DFT results

the formation of [VO(H2PO4)(H3PO4)(OH)(H2O)2]⁺ from [VO2(H3PO4)(H2O)3]⁺ and H3PO4 in aqueous solution with release of H2O (ligand, in any protonation state: phosphate) was studied in r²SCAN-D4/SMD//B3LYP-D4 with 12 explicit outer waters (remark: not checked against measurements, and ωB97M-V/SMD's mean absolute error on binding constants is 2.5 log units; a species often fell apart among outer waters), where its log K at 25 °C equals -0.7.
Within LC-ωPBE-D3(BJ)/SMD//B3LYP-D4 with no outer waters, the aqueous equilibrium [WO3(OH)]⁻ + C2H5NO2 ⇌ [WO2(C2H4NO2)(OH)2]⁻ (ligand, in any protonation state: acetohydroxamate) (remark: not checked against measurements, and ωB97M-V/SMD's mean absolute error on binding constants is 9.3 log units) is found to have a log K at 25 °C of 3.5.